Computed values

Formula	Space group	System	Method	Frequency below which phonons contribute 50% of κ_L in 100 nm grains [1/cm]	Frequency below which phonons contribute 90% of κ_L in 100 nm grains [1/cm]
tetragonal Cr1 Mo1 O6 Sn1	#102	temp. 300 K	r²SCAN+U	114	274
Sr2ZnGe2O7 melilite	-	temp. 300 K	r²SCAN	61	385
hexagonal Ba3 Fe2 O9 Rh1	#186	temp. 300 K	r²SCAN+U	63	226
tetragonal ordered Mg0.4Cd0.6Te0.2S0.8	#119	temp. 300 K	r²SCAN+rVV10	59	165
trigonal Co1 Mg1 O6 Te1	#163	temp. 600 K	r²SCAN+U	101	271
Ni2MnTi3(PO4)6	R3	at 600 K	r²SCAN+U	61	241
orthorhombic B4 Mo1 Y1	#55	temp. 300 K	r²SCAN	134	217
hexagonal Al1 Ni1 S7 Y3	#173	temp. 300 K	r²SCAN	50	125
tetragonal Cu1 In1 Se4 Si1	#82	temp. 600 K	r²SCAN+rVV10	38	64
rhombohedral Fe4 Ni1 O8 Zn1	#160	temp. 300 K	r²SCAN+U	95	284
orthorhombic Cs1 Nd1 Te3 Zn1	#63	temp. 300 K	r²SCAN+rVV10	34	102
trigonal P2 Sr1 Zn2	#164	temp. 300 K	r²SCAN	80	119
α-gallium oxyhydroxide	#62	temp. 600 K	r²SCAN	115	325
monoclinic K1 Li1 O5 Si2	#4	temp. 300 K	r²SCAN	127	465
LiAlAs2O7	C2	at 600 K	r²SCAN	99	339
triclinic Ag1 O6 Y3	#2	temp. 300 K	r²SCAN	97	256
In2Ga4O9	P-3c1	at 300 K	r²SCAN	85	210
rhombohedral potassium bismuth sulfide (KBiS2)	#166	temp. 300 K	r²SCAN+rVV10	69	146
rhombohedral Bi1 In2 O6 Sc1	#146	temp. 300 K	r²SCAN	57	212
orthorhombic Cr1 Ga2 O8 Sb1	#65	temp. 300 K	r²SCAN+U	135	272
monoclinic Ga2 S1 Se2	#9	temp. 600 K	r²SCAN	40	106
monoclinic ordered Mg0.5Hg0.5S	#8	temp. 300 K	r²SCAN	94	181
La2N2S	C2/c	at 600 K	r²SCAN	63	303
orthorhombic lithium peroxide (Li2O2)	#62	temp. 300 K	r²SCAN	148	278